Calculated properties

When Rb2Zn3GeAs4 in C222, No. 21 is calculated with DFT (PBEsol), the DOS near E_F (about ±0.4 eV) is 0.157 states/eV per atom.
We ran vdW-DF on PtMo3Te5Se3 in Pm (remark: doubtful: it includes the strain energy of another functional's geometry) and found that its formation energy per atom is -0.15 eV atom⁻¹.
When InGa2N3 in Imm2, No. 44 is calculated with DFT (PBE), the calculated electronic band gap is 0.57 eV.
When the (010) face of ordered Mg0.25Cd0.75O in Amm2, No. 38 (13.0 Å thick layer) is calculated with optB88-vdW, the calculated electronic band gap is 0.55 eV.
We ran PW91 on TaGe2Sb in R3m and found that its DOS near E_F (about ±0.2 eV) is 0.557 states/eV per atom and its average v_F is 3.792 10⁵ m/s.
When InGa3As2Sb2 in Cm, No. 8 is calculated with DFT (PBEsol), the average volume per atom is 26.9 Å^3/atom.
We ran SevenNet-l3i5 (machine-learned potential) on a neutral Rh antisite on the Pt site in RhPt in R-3m, No. 166 (32-atom supercell, Rh-rich conditions) and found that its E_form is -0.08 eV.
When Pb2HfTiO6 in I4mm is calculated with hybrid DFT (HSE06), the calculated maximum gap around the Fermi energy is 3.427 eV and the calculated E_LUMO − E_HOMO is 3.427 eV.
When a neutral vacancy on the Hf sublattice in hafnium germanate in Cmmm, No. 65 (24 atoms per supercell) is calculated with vdW-DF2 (remark: doubtful: the moment doesn't fit the electron count, so bands are partly filled on this k-mesh), the net spin magnetic moment per cell is 3.708 μB and the maximum local spin moment is 0.743 μB.
When BaAl2B2O7 in R32, No. 155 is calculated with DFT (PBE), the a is 5.043 Å, the c lattice constant is 24.89 Å, the ρ is 2.952 g/cm³, the average nearest-neighbor distance ⟨d_NN⟩ is 1.573 Å and the average nearest-neighbor distance around Al (CN = 4) is 1.763 Å. Experimentally, it has a = 5.001, c = 24.387 Å (single crystal).
When a neutral N interstitial defect in aluminum (vs. pure elements, 27 atoms/cell) is calculated with DFT (PBE), the E_form is -0.77 eV.
When the (10-10) face of hexagonal close-packed osmium (9.4 Å thick layer) is calculated with DFT (r2SCAN), the work function Φ is 5.05 eV. In experiments on the (10-10) surface of Os (P63/mmc), the work function is 5.34 eV (single crystal, (10-10) face).
We ran DFT (r2SCAN) on the (001) surface of Ag2CuAl2 in Immm (20.4 Å film) and found that its work function Φ is 4.25 eV.
When sodium antimonite in C2/c, No. 15 is calculated with MACE-MPA-0 (machine-learned potential), the average volume per atom is 16.1 Å^3/atom.
We ran DFT (PBEsol) on the (001) face of FeMoSi2 in P21, No. 4 (9.4 Å thick layer) and found that its DOS near E_F (about ±0.2 eV) is 0.932 states/eV per atom, its DOS spin polarization near E_F is -11.84 % and its maximum local spin moment is 1.380 μB.
We ran r²SCAN+rVV10 on Mn substituting for Al (site 1 of 2) in InGa3Al2N6 in Cm (25% Mn) and found that its net spin magnetic moment per cell is 4 μB and its maximum local spin moment is 3.232 μB.
When GeC3Si12 in I-4m2, No. 119 is calculated with DFT (PBE) (remark: doubtful: it includes the strain energy of another functional's geometry), the mixing enthalpy with respect to P-4m2 GeSi3 and P-4m2 CSi3 is 70.95 meV/atom.
We ran DFT (PBE) on the (100) face of magnesium metasilicate in C2/m, No. 12 (12.6 Å thick layer) and found that its average nearest-neighbor distance ⟨d_NN⟩ is 1.718 Å, its distance between the top and bottom atomic planes of the slab is 12.13 Å and its shortest interatomic distance is 1.604 Å.
We ran WC on a (110)-oriented film of KHg2 (thickness of about 9 Å, with substitution of the outermost Hg by Au) and found that its DOS near E_F (about ±0.2 eV) is 0.336 states/eV per atom.
When a neutral vacancy on the Nb sublattice in ferroelectric lithium niobate (vs. pure elements, 40 atoms/cell) is calculated with DFT (PBEsol), the E_form is 17.53 eV.
We ran DFT-LDA on the (001) face of GaAl2 in C2/c, No. 15 (9.2 Å thick layer) and found that its work function Φ is 4.13 eV.
We ran MACE-MPA-0 (machine-learned potential) on a neutral O interstitial defect in ordered Zr0.5Ti0.5N in P-6m2, No. 187 (vs. pure elements, 36 atoms/cell) and found that its E_form is 0.12 eV.
We ran PBE+D3(BJ) on C at the N position (next to 1 Ge and 2 Si) in ordered Ge0.5Si2.5N4 in I-4, No. 82 (sublattice concentration 1/16) and found that its net spin magnetic moment per cell is 1 μB and its maximum local spin moment is 0.521 μB.
We ran WC on Ni3In2Sb2 in C2/m, No. 12 and found that its DOS near E_F (about ±0.2 eV) is 0.495 states/eV per atom.
When a nanosheet of 1T-ferrous chloride (4 monolayers) is calculated with rev-vdW-DF2, the net magnetic moment μ is 1.33 Bohr magnetons per atom.
We ran PET-OMAD-S (machine-learned potential) on La4PN3 in Pm-3m, No. 221 and found that its average volume per atom is 20.8 Å^3/atom.
We ran DFT-LDA on a (010)-oriented film of Hg2ZnTe3 (approximately 13 Å thick, {110} in cubic notation, with sulfur replacing the outermost tellurium) and found that its average nearest-neighbor distance ⟨d_NN⟩ is 2.513 Å, its vertical distance between the top and bottom atoms is 10.40 Å and its d_NN between a substituted site and the rest of the film is 2.269 Å.
When NaAgRe2O8 in I-4, No. 82 is calculated with SevenNet-0 (machine-learned potential), the bulk modulus B_0 is 28 GPa.
When the (111) face of cubic diamond (carbon) (H-terminated 8.2 Å slab) is calculated with rev-vdW-DF2, the surface energy referenced to the bulk and molecular H2 is -0.545 J m-2.
When Sb at the Sn position (next to 2 S and 4 Se) in a sheet of Sn2GeSSe5 (sublattice concentration 1/6) is calculated with r²SCAN+rVV10 (remark: doubtful), the work function Φ is 5.69 eV.
When the (001) face of scheelite calcium tungstate (5.8 Å thick layer) is calculated with PET-MAD-S 1.6 (machine-learned potential), the surface energy per unit area is 0.54 J m-2.
When the (010) face of SnGe2STe2 in Cm, No. 8 (8.4 Å thick layer) is calculated with PW91 (remark: doubtful: it includes the strain energy of another functional's geometry), the surface energy per unit area is 0.23 J m-2.